First-principles data

## La3Ba4F17 in P1, V_{Ba} center, Wyckoff site 1a, x = 0.04, y = 0.63, z = 0.79
r2SCAN with HSE06 band edges results
remark: further charges may be stable
(−/2−) double acceptor level above the valence band: 2.61 eV
(−/2−) double acceptor level below the conduction band: 5.66 eV

## delafossite CuInO2 in R-3m, V on Cu's site
r2SCAN with HSE06 band edges results
remark: further charges may be stable
(2+/+) double donor level above the valence band: 0.51 eV
(2+/+) double donor level below the conduction band: 1.17 eV

## chalcopyrite CdSiAs2 in I-42d, As on Si's site
DD-RSH-CAM results
(+/0) donor level above the valence band: 1.16 eV
donor ionization energy (+/0): 0.35 eV
acceptor ionization energy (0/−): 1.30 eV
(0/−) acceptor level below the conduction band: 0.21 eV

## WMgCa2O6 in P21/c, Al_{Mg} center
r2SCAN with HSE06 band edges results
remark: further charges may be stable
(+/0) donor level above the valence band: 4.01 eV
donor ionization energy (+/0): 0.83 eV

## Ba3P2O8 in R-3m, F_{O} center, Wyck. 6c, x/a = 0, y/b = 0, z/c = 0.33
r2SCAN with HSE06 band edges results
(+/−) transition level above the valence band: 4.71 eV
(+/−) transition level below the conduction band: 2.29 eV

## defect chalcopyrite ZnGa2Te4 in I-4, Zn vacancy
r2SCAN+rVV10 with HSE06 band edges results
acceptor ionization energy (0/−): 0.22 eV
(0/−) acceptor level below the conduction band: 1.59 eV
(−/2−) double acceptor level above the valence band: 0.48 eV
(−/2−) double acceptor level below the conduction band: 1.32 eV

## ZrSiO4 in I41/amd, N_{O} center
HSE06 results
remark: the host may rearrange around N_O(+4)
(4+/2+) transition level above the valence band: 1.07 eV
(4+/2+) transition level below the conduction band: 5.38 eV

## tetragonal TiPbO3 in P4mm, Pb_{Ti} center
r2SCAN with HSE06 band edges results
remark: further charges may be stable
(0/2−) transition level above the valence band: 1.57 eV
(0/2−) transition level below the conduction band: 1.49 eV

## Mg3ZnO4 in Pm-3m, N on O's site, site 3d at 0.5 0 0
HSE06 results
acceptor ionization energy (0/−): 1.30 eV
(0/−) acceptor level below the conduction band: 2.90 eV

## Zn2As2O7 in C2/c, V_{Zn} center, frac. coords [0.18, 0.31, 0.71], Wyckoff symbol 8f
r2SCAN with HSE06 band edges results
(−/2−) double acceptor level above the valence band: 2.02 eV
(−/2−) double acceptor level below the conduction band: 2.18 eV

## zincblende GaAs, V_{Ga}-Mg_{Ga} associate
r2SCAN results
remark: Mg_Ga–v_Ga can rearrange into a lower defect
(2−/3−) triple acceptor level above the valence band: 0.58 eV
(3−/4−) transition level above the valence band: 1.01 eV

## SnZn2Se4 in I-4, Se_{Zn} center, Wyck. 2c, x/a = 0, y/b = 0.5, z/c = 0.25
HSE06 results
(−/2−) double acceptor level above the valence band: 1.61 eV
(−/2−) double acceptor level below the conduction band: 0.16 eV

## NbAl3Ca3Si2O14 in P321, V_{Nb} center
r2SCAN with HSE06 band edges results
(3+/2+) triple donor level above the valence band: 0.65 eV
(3+/2+) triple donor level below the conduction band: 4.94 eV
(2+/0) transition level above the valence band: 1.28 eV
(2+/0) transition level below the conduction band: 4.31 eV
acceptor ionization energy (0/−): 1.91 eV
(0/−) acceptor level below the conduction band: 3.68 eV

## Al4Sc2Ba6O15 in P2/c, V_{Ba} center, 4g site at (0.03, 0.25, 0.59)
HSE06 results
remark: further charges may be stable
(0/2−) transition level above the valence band: 1.26 eV
(0/2−) transition level below the conduction band: 4.11 eV

## β-Si3N4, Ti_{Si}-B_{Si} associate
r2SCAN results
acceptor ionization energy (0/−): 0.32 eV
(−/2−) double acceptor level above the valence band: 3.68 eV

## MgBeSi2P4 in I-4, interstitial H
HSE06 results
(+/−) transition level above the valence band: 1.52 eV
(+/−) transition level below the conduction band: 0.46 eV